Calculated properties

| Formula | Symmetry | System | Functional | Remark | ETS(CO2 dissociation, r²SCAN) [eV] |
|---|---|---|---|---|---|
| TiTaN | P3m1 | (01-11) surface | DFT-r2SCAN | on the TiN side of (01−11), C next to Ta and Ti, O to Ti, at a higher saddle than the lowest, with the bond at 1.30 Å | -1.94 |
| hexagonal Cu3 Si1(0001) surface | P6_3/mmc | - | DFT-r2SCAN | on (0001), C next to Cu, O to Si, at a higher saddle than the lowest, with the bond at 1.23 Å | 1.16 |